First-principles data

Formula  Space group  Functional  Average electron effective mass [mₑ]
ZnSnCl6  R-3  r2SCAN  0.55